Task: estimate the transition-state theory on r²SCAN+rVV10 result for the reaction O-H* + MoOCl4 → O-MoCl4(OH)* on amorphous Si2N2O with 1.7 NH2, 3.4 OH and 3.4 NH per nm² (1.18 nm² cell, gas at 10 Pa) (remark: this method missed its lab check on sticking probabilities; a higher saddle may lie on the way; its edge-sharing tetrahedra may be unusually reactive; one patch of a glass that a learned potential made; the slab has a lower form; with estimated vibrations).
Answer: log10 of the prefactor of the reaction from the adsorbed state in s⁻¹ (250 °C) 11.6 and log10 of the rate constant of the reaction from the adsorbed state in s⁻¹ (250 °C) 5.5

Task: estimate the transition-state theory on r²SCAN+rVV10 result for the reaction RuO4 → RuO4* (in which the surface's Si-N bond parts) at a full inhibitor layer of trichloro(propyl)silane (bound by Si(nPr)Cl3 + H* → SiC3H7Cl2* + HCl; 2.6 per nm²) on amorphous Si₃N₄ with surface densities of 4.3 NH₂ and 4.3 NH per nm² (10 Pa gas pressure, 1.16 nm² cell) (remark: not checked against measurements; from a constrained structure, not a true saddle; its edge-sharing tetrahedra may be unusually reactive; its electronic state is in doubt; one patch of a glass that a learned potential made; the slab has a lower form; with estimated vibrations).
Answer: log10 of the prefactor of the reaction from the adsorbed state in s⁻¹ (250 °C) 12.3 and log10 of the rate constant of the reaction from the adsorbed state in s⁻¹ (250 °C) -26.6

Q: What does transition-state theory on r²SCAN+rVV10 give for the reaction HfCl4 → HfCl3* + Cl* at a full inhibitor layer of aniline (bound by aniline + OH* → C6H6N* + H2O; 3.6 per nm²), less one molecule per cell, on wurtzite CoO(0001) with 5.7 bridging OH per nm² (a model of cobalt's native oxide) (1.40 nm² cell, gas at 10 Pa) (remark: not checked against measurements; with estimated vibrations)?
A: The log10 of the prefactor of the reaction from the adsorbed state in s⁻¹ (250 °C) is 13.1 and the log10 of the rate constant of the reaction from the adsorbed state in s⁻¹ (250 °C) is 9.9.

Q: What does transition-state theory on r²SCAN+rVV10 give for the reaction HfCp(NMe2)3 → Hf(C5H5)(NMe2)2* + NMe2* (HfCp(NMe2)3 = (cyclopentadienyl)tris(dimethylamido)hafnium) at a full inhibitor layer of methanethiol (bound by MeSH → CH3S* + ½ H2; 6.3 per nm²) on pristine Ru(0001) (10 Pa gas pressure, 1.57 nm² cell) (remark: not checked against measurements; from a constrained structure, not a true saddle; with estimated vibrations)?
A: The log10 of the prefactor of the reaction from the adsorbed state in s⁻¹ (250 °C) is 8.4 and the log10 of the rate constant of the reaction from the adsorbed state in s⁻¹ (250 °C) is -27.7.

Q: What does transition-state theory on r²SCAN+rVV10 give for the reaction O-H* + MoCp2H2 → O-MoH(C5H5)2* + H2 (MoCp2H2 = bis(cyclopentadienyl)dihydridomolybdenum) on hydroxylated m-ZrO₂(-111) slab carrying 4.5 bridging OH per nm² (10 Pa gas pressure, 1.33 nm² cell) (remark: this method missed its lab check on sticking probabilities; includes a rearrangement of the surface; with estimated vibrations)?
A: The log10 of the prefactor of the reaction from the adsorbed state in s⁻¹ (250 °C) is 12.6 and the log10 of the rate constant of the reaction from the adsorbed state in s⁻¹ (250 °C) is -6.9.

Task: estimate the transition-state theory on r²SCAN+rVV10 result for the reaction Hf(OiPr)4 → Hf(OiPr)3* + OiPr* (Hf(OiPr)4 = tetraisopropoxohafnium) on pristine Mo(110) (10 Pa gas pressure, 1.54 nm² cell) (remark: this method missed its lab check on sticking probabilities).
Answer: log10 of the prefactor of the reaction from the adsorbed state in s⁻¹ (250 °C) 13.6 and log10 of the rate constant of the reaction from the adsorbed state in s⁻¹ (250 °C) 8.7

Q: What does transition-state theory on r²SCAN+rVV10 give for the reaction Ru(EtCp)2 → Ru(EtCp)* + EtCp* (Ru(EtCp)2 = bis(ethylcyclopentadienyl)ruthenium) at a full inhibitor layer of butylphosphonic acid (bound by BuPO3H2 → PC4H10O3* + ½ H2; 5.4 per nm²) on pristine W(110) (10 Pa gas pressure, 1.48 nm² cell) (remark: not checked against measurements; a surface atom is drawn up, over an unknown barrier; from a constrained structure, not a true saddle; its electronic state is in doubt; with estimated vibrations)?
A: The log10 of the prefactor of the reaction from the adsorbed state in s⁻¹ (250 °C) is 12.6 and the log10 of the rate constant of the reaction from the adsorbed state in s⁻¹ (250 °C) is -80.0.

Q: What does transition-state theory on r²SCAN+rVV10 give for the reaction [C4H12NSi]* + Ru(cymene)(chd) → [C4H12NSi]Ru(cymene)* + chd (Ru(cymene)(chd) = (1,3-cyclohexadiene)(p-cymene)ruthenium) at a full inhibitor layer of bis(dimethylamino)dimethylsilane (bound by SiMe2(NMe2)2 + H* → SiC4H12N* + C2H7N; 2.1 per nm²), less one molecule per cell, on a-SiO₂ slab with 4.1 surface OH per nm² (10 Pa gas pressure, 1.45 nm² cell) (remark: not checked against measurements; from a constrained structure, not a true saddle; one patch of a glass that a learned potential made; the reference layer relaxed to a lower form; the slab has a lower form; the true top may be higher; with estimated vibrations)?
A: The log10 of the prefactor of the reaction from the adsorbed state in s⁻¹ (250 °C) is 12.0 and the log10 of the rate constant of the reaction from the adsorbed state in s⁻¹ (250 °C) is -14.4.